Crystal & Space group & System & Functional & Remark & Result \\
\hline
PdAu7 & Fm-3m & Ag substituting for Au (next to 12 Au), 14.3% Ag & WC & - & average DOS within approximately ±0.4 eV of the Fermi level 0.314 states/eV per atom \\
rocksalt InP & Fm$\bar{3}$m & point defect Si$_\text{In}$, 1 in 16 & OFR2 & - & average DOS within approximately ±0.4 eV of the Fermi level 0.480 states/eV per atom \\
CrPt$_{2}$Ni & P4/mmm & - & r²SCAN & - & average DOS within approximately ±0.4 eV of the Fermi level 0.934 states/eV per atom; spin polarisation of the electronic states near the Fermi level 24.49 %; largest on-site spin moment 3.072 μB \\
Sr$_{10}$Si$_{10}$O & C2/m & point defect Ba$_\text{Sr}$ (14-fold site), 1 in 20 & r2SCAN+D3(BJ)+SOC & - & average DOS within approximately ±0.4 eV of the Fermi level 0.283 states/eV per atom \\
Ti$_{2}$HfNb$_{2}$C$_{5}$ & R3m & point defect W$_\text{Nb}$ (site 2 of 2), 1 in 8 & HSE12 & - & average DOS within approximately ±0.4 eV of the Fermi level 0.197 states/eV per atom \\
Ru4Ir3RhCo6 & Pm & - & GGA-PBEsol & - & average DOS within approximately ±0.4 eV of the Fermi level 1.216 states/eV per atom; spin polarisation of the electronic states near the Fermi level -20.59 %; largest on-site spin moment 1.798 μB; ΔE$_{mix}$ vs. R3m Ru$_{2}$Rh$_{2}$Co$_{3}$ and R3m Ru$_{2}$Ir$_{2}$Co$_{3}$ -1.872 meV per atom \\
Zr$_{3}$Ta$_{2}$AlC$_{2}$ & P3m1 & point defect v$_\text{Zr}^{×}$ (site 2 of 3), 32-atom cell & GGA-PBEsol & - & average DOS within approximately ±0.4 eV of the Fermi level 0.711 states/eV per atom \\
Au3Ag2 & P4/m & neutral Ag-on-Au antisite (next to 8 Ag and 4 Au), 30-atom cell & HSE & - & average DOS within approximately ±0.4 eV of the Fermi level 0.221 states/eV per atom \\
NbW3Se6Te2 & P3m1 & As substituting for Te (site 1 of 2), 1 in 6 & rVV10 & - & average DOS within approximately ±0.4 eV of the Fermi level 0.448 states/eV per atom \\
SbAs$_{2}$Se$_{6}$ & C2/c & - & optB86b-vdW & - & average DOS within approximately ±0.4 eV of the Fermi level 0.309 states/eV per atom \\
Cr3Au5 & Cmmm & Cu substituting for Cr (8-fold site), 8.33% Cu & r2SCAN+rVV10 & not the ground state & average DOS within approximately ±0.4 eV of the Fermi level 0.526 states/eV per atom; spin polarisation of the electronic states near the Fermi level 39.26 %; total spin moment m$_{s}$ of the cell 47.4 μB; largest on-site spin moment 3.974 μB \\
CsNa$_{2}$Bi & Pmmn & point defect Ge$_\text{Bi}$, 12.5% Ge & GGA-PBEsol & - & average DOS within approximately ±0.4 eV of the Fermi level 0.446 states/eV per atom \\